DFT results

Within DFT (LDA), HfMoN2 in P-3m1 is found to have a mean Fermi velocity ⟨v_F⟩ of 3.891 10⁵ m/s.
Within PBE+D3(BJ), SnHgSeTe in R3m is found to have a mean Fermi velocity ⟨v_F⟩ of 2.579 10⁵ m/s.
Within DFT-PBE, PtMg2 in Fm-3m (remark: doubtful) is found to have a mean Fermi velocity ⟨v_F⟩ of 9.732 10⁵ m/s.
Within DFT-PBEsol, PtBi in Pm-3m (remark: doubtful) is found to have a mean Fermi velocity ⟨v_F⟩ of 9.834 10⁵ m/s.
Within r²SCAN+D3(BJ), Se in Pbam (remark: doubtful) is found to have a mean Fermi velocity ⟨v_F⟩ of 11.53 10⁵ m/s.
hcp Mg in P63/mmc (-3.6% biaxial strain in the (11-20) plane, other dimensions held) was studied in DFT-PBE, where its mean Fermi velocity ⟨v_F⟩ equals 10.03 10⁵ m/s, its strain energy equals 18.41 meV atom⁻¹ and its mean in-plane normal stress in the tension-positive convention equals -3.955 GPa.
TiSe2 in P-3m1 (lattice parameters set to HfSe2 values) was studied in DFT-PBE, where its mean Fermi velocity ⟨v_F⟩ equals 2.553 10⁵ m/s.
W2Ta in P-3m1 (lattice parameters set to W2Mo values) was studied in DFT-PBE (remark: doubtful), where its mean Fermi velocity ⟨v_F⟩ equals 7.694 10⁵ m/s.
Within DFT-r2SCAN, PtAgCuNi in Pmmm is found to have a mean Fermi velocity ⟨v_F⟩ of 4.854 10⁵ m/s.
NiSc in Pm-3m was studied in MS2, where its mean Fermi velocity ⟨v_F⟩ equals 6.304 10⁵ m/s.
Within DFT-PBE, ZrMoN2 in P-3m1 ((11-20) biaxial strain, ε_∥ = +3%, ε_⊥ = 0) (remark: doubtful) is found to have a mean Fermi velocity ⟨v_F⟩ of 3.177 10⁵ m/s.
L12 Ni3Ge was studied in DFT-r2SCAN, where its mean Fermi velocity ⟨v_F⟩ equals 1.697 10⁵ m/s.
Within RPBE+SOC, HfNbN2 in P4/mmm (remark: doubtful) is found to have a mean Fermi velocity ⟨v_F⟩ of 8.371 10⁵ m/s.
CdGeBi2 in P-4m2 was studied in DFT (LDA) (remark: doubtful), where its mean Fermi velocity ⟨v_F⟩ equals 6.153 10⁵ m/s.
Within PBE+rVV10L, hcp Re in P63/mmc (remark: doubtful) is found to have a mean Fermi velocity ⟨v_F⟩ of 5.022 10⁵ m/s.
Within DFT-PBE, HfC in P63/mmc (remark: doubtful) is found to have a mean Fermi velocity ⟨v_F⟩ of 4.633 10⁵ m/s.
Mn2FeCo in Pmmm (+0.5% biaxial strain in the (001) plane) was studied in DFT (LDA), where its mean Fermi velocity ⟨v_F⟩ equals 2.187 10⁵ m/s, its spin polarization around the Fermi energy equals 28.10 %, its maximum atom-resolved spin moment equals 2.176 Bohr magnetons, its strain energy equals 0.683 meV atom⁻¹ and its mean in-plane normal stress in the tension-positive convention equals 2.256 GPa.
NiAs-type ZrTe in P63/mmc was studied in revPBE (remark: doubtful), where its mean Fermi velocity ⟨v_F⟩ equals 3.111 10⁵ m/s.
Within DFT-PBEsol, L12 Ni3Fe in Pm-3m (+0.8% biaxial strain in the (110) plane) (remark: doubtful) is found to have a mean Fermi velocity ⟨v_F⟩ of 3.158 10⁵ m/s.
Within WC, Cu3In in P-3m1 (at p = 2 GPa) is found to have a mean Fermi velocity ⟨v_F⟩ of 8.880 10⁵ m/s.
PdFe2Co in P-6m2 was studied in DFT-PBE, where its mean Fermi velocity ⟨v_F⟩ equals 2.292 10⁵ m/s, its spin polarization around the Fermi energy equals -73.96 %, its maximum atom-resolved spin moment equals 2.704 Bohr magnetons, its intraband plasma frequency ω_p (isotropic average) equals 5.384 eV, its free-carrier plasma energy in the ab plane equals 5.805 eV and its c-axis Drude plasma frequency equals 4.424 eV.
VMoN2 in P4/mmm (at p = 9 GPa) was studied in DFT-PBE (remark: doubtful), where its mean Fermi velocity ⟨v_F⟩ equals 3.990 10⁵ m/s and its maximum atom-resolved spin moment equals 0.399 Bohr magnetons.
Within DFT-PBEsol, Ag2Hg in P6/mmm (remark: doubtful) is found to have a mean Fermi velocity ⟨v_F⟩ of 10.55 10⁵ m/s.
Within DFT-PBEsol, Mo2RuCo in P3m1 is found to have a mean Fermi velocity ⟨v_F⟩ of 3.320 10⁵ m/s, a spin polarization around the Fermi energy of -10.26 % and a maximum atom-resolved spin moment of 0.750 Bohr magnetons.